1. Co6B (space group P4/nbm): r²SCAN volume 9.9 Å³ per atom